InP, Sn_In-V_P associate, charge +1, spin 1/2, about Cs symmetry, nucleus: In with 3 P at 2.55 to 2.58 Å, with the most spin, mean of 2 alike by DFT-HSE06 (remark: this charge is never the stable one; the isotropic part lacks core polarization) -> smallest-magnitude principal value of the ¹¹⁵In hyperfine tensor 799 MHz, indium-115 hyperfine tensor eigenvalue with the second-largest absolute value 806 MHz, ¹¹⁵In HFC tensor principal value of greatest magnitude 952 MHz
InGaZnO4 (amorphous, surface OH: 6.9 nm⁻²), band of the Zn-O stretch of O bonded to two Ga and two Zn (mixed with the Zn-C stretch of CH2 bonded to C and Zn; one mode per cell) at the reacting site after the step O-H* + ZnEt2 → O-ZnEt* + C2H6, supercell cross-section 1.2 nm² by DFT-PBEsol (remark: not checked against measurements; one small patch, and a learned potential made the glass; the product may have lower forms; rough, from few k-points) -> IIR per cell (in-plane, x + y) 92 km/mol
gaseous V(C8H11)2 (C8H11 has SMILES CC1(C)C=C[CH-]C=C1), from the P21/c crystal, 4 f.u. per primitive cell by r2SCAN on an unrelaxed geometry taken from a crystal -> energy of the S = 3/2 state relative to the S = 1/2 state 80 kJ mol⁻¹
free-standing rutile (P42/mnm) GeO2(100) slab with 6 cation layers, (2×2) cell, 3 H2O(ads)/51 Å² on each side by r2SCAN+rVV10 (remark: not checked against measurements) -> surface excess stress parallel to the cell edge of length 5.75 Å (positive values indicate tension) 3.88 N/m, surface stress component perpendicular to the 5.75 Å axis (positive in tension) -0.45 N/m, abs. shear surface stress (along the 5.75 Å cell axis) 0.00 N/m
gas-phase ligand exchange Pt(CH3)3Cp + AlCl3 → Pt(CH3)2CpCl + Al(CH3)Cl2 by PBE0-D3(BJ)//ωB97X-D3(BJ) (remark: not checked against measurements; a lower saddle may exist) -> Δ‡H at 298 K (singlet PES, referenced to separated reactants) 68.1 kJ mol⁻¹
tetragonal SrTiO3 (I4/mcm), Rh_Ti, total spin moment of 3 μB in the +2 charge state and 2 μB in the +1 charge state by DFT-HSE06 (remark: depends on the cell's size; may include a distortion of the host itself; such values missed their lab check) -> lattice relaxation energy in charge state +2, starting from the relaxed structure of charge state +1 0.75 eV, Huang–Rhys factor in charge state +2, starting from the geometry of charge state +1 17, effective vibrational energy ħΩ of the charge +2 state along the +2/+1 configuration coordinate 33 meV, lattice relaxation energy in charge state +1, starting from the relaxed structure of charge state +2 0.83 eV, Huang–Rhys factor in charge state +1, starting from the geometry of charge state +2 16, effective vibrational energy ħΩ of the charge +1 state along the +2/+1 configuration coordinate 40 meV
lone Mn ad-atom on Ag(110) by r2SCAN+rVV10 -> nearest Ag neighbor distance at the minimum-energy binding site 2.67 angstrom, height above the topmost atom of the clean surface at the most stable adsorption site 1.21 angstrom, net atomic charge from Bader analysis at the most stable site 0.62 e, absolute Hirshfeld spin moment of the adatom at its most stable site 4.89 μ_B
ZrSi2 (Cmcm), Ni_Zr by optB86b-vdW on r2SCAN geometries (remark: not checked against measurements) -> solution energy of Ni relative to bulk Ni and bulk Zr 2.79 eV
the reaction 1/2 [ScBr3]2(g) + 4 SiCl4(g) + 7/2 H2(g) → ScSi(s) + 3 SiBrCl3(g) + 7 HCl(g) by RPBE//rev-vdW-DF2 (remark: this method missed its lab check, putting depositions too far uphill) -> electronic reaction energy ΔEr 6.44 eV, ΔG_rxn (200 °C, each gas at 1 bar) 4.83 eV, ΔG_rxn (300 °C, each gas at 1 bar) 4.49 eV, ΔG_rxn (400 °C, each gas at 1 bar) 4.16 eV
Rh atom dissolved interstitially in amorphous TeO2, charge state q = -1, lowest-energy site per supercell, averaged over supercells by DFT-r2SCAN (remark: a learned potential made the glass) -> QB(Rh) 0.51 e, total spin magnetic moment 0.0 μ_B
a-Al3O3N, reaction Al-N + NH3 → Al-NH2 + H-N of one molecule with one Al-N bond, at one 1.88 Å bond picked for a low transition state and for a low product, with the attacked Al bonded to 4 O and 1 N, and the leaving N to 4 Al at angles of 89°, 109° and 110° to the bond by rev-vdW-DF2 on r2SCAN+rVV10 geometries (remark: barely checked against measurements; a learned potential made the glass; other bonds change too; probably about 0.2 eV too low, to judge by coupled cluster on molecules; the search is unsure in glasses with a metal; the attacked bond doesn't fully break) -> E(TS) − E(free molecule) − E(empty glass) 1.49 eV
MgO (Fm-3m), C on O's site, net spin 2 μB at charge +2 and 3 μB at charge +1 by HISS (remark: one charge is never the lowest (negative U); a lower electronic state was found; from an extrapolated curve; such values missed their lab check) -> lattice relaxation energy in charge state +2, starting from the relaxed structure of charge state +1 3.19 eV
wurtzite AlN (P63mc), Mg on Al's site next to Ti on Al's site, in its lowest form at each charge by HSEsol (remark: not checked against measurements) -> transition level ε(+1/0) measured from the VBM 0.17 eV, shift per unit pressure of the (+1/0) defect level measured from the valence band edge, ET − EV -4 meV/GPa, pressure coefficient of EC − ε(+1/0) 47 meV/GPa
gaseous La(NEtMe)2(OH), name: bis(ethylmethylamido)(hydroxo)lanthanum by G0W0@ωB97X-D3(BJ)//ωB97X-D3(BJ) (remark: not checked against measurements) -> ionisation energy of occupied level 19, counted from the highest, degenerate levels grouped 26.6 eV, ionisation energy of occupied level 20, counted from the highest, degenerate levels grouped 26.9 eV, ionisation energy of occupied level 21, counted from the highest, degenerate levels grouped 28.9 eV
alpha-CaF2, O_F-O_F associate, lowest-energy structure taken separately for each charge by DFT-r2SCAN (remark: not checked against measurements) -> V_rel (q = 0) 2.7 Å^3, min. slope of formation energy vs. (001) biaxial tensile strain across orientational variants of the defect, charge 0 -133 meV/%, biaxial strain coefficient of the defect formation energy ((001) plane, tensile positive), highest value over all orientations, charge state 0 34 meV/%, lowest slope of formation energy vs. tensile strain among defect orientations, uniaxial stress along [110], charge 0 -73 meV/%, maximum ∂E_form/∂ε over orientations, uniaxial tension along [110] with lateral relaxation, charge state 0 9 meV/%
amorphous GaZnO_x (Ga/Zn = 1/2), O atom (bonded to 1 Ga and 2 Zn; 2.82 Å from the defect) at an O vacancy (charge 0; the missing O was bonded to 1 Ga and 3 Zn; nearest metals Zn at 1.5 Å, Ga at 1.7 Å, Zn at 2.2 Å, Zn at 2.2 Å and Zn at 3.3 Å) by DFT-r2SCAN (remark: not checked against measurements; a learned potential made the glass; with the core hole its sign may differ) -> initial-state ΔBE(O 1s) vs. the O mean in the defect-free film -0.41 eV, O 1s binding energy shift in the initial-state approximation, relative to the same atom without the defect -0.10 eV